{"formula": "Zr5Ag2H8", "sg": "I4/mmm, No. 139", "xc": "PBEsol", "density [g/cm³]": 6.96, "states at Fermi level [per eV per atom]": 0.33}
{"formula": "ScNb3C3", "sg": "I4132", "xc": "r2SCAN", "density [g/cm³]": 6.56, "energy above competing phases [meV/atom]": 38, "cohesive energy [eV/atom]": 7.29, "states at Fermi level [per eV per atom]": 0.30}